## α-cristobalite SiO$_2$(101) surface with 4.9 single silanol groups per nm², band of the antisymmetric C-H stretch of CH3 bonded to Hf (2 modes per cell) at the reacting site after the step O-H* + Hf(MeCp)2Me(OMe) → O-Hf(MeCp)2Me* + MeOH, 1.6 nm² cell
PBEsol results
remark: the product may have lower forms
mean length of the bonds involved in the stretch: 1.106 Å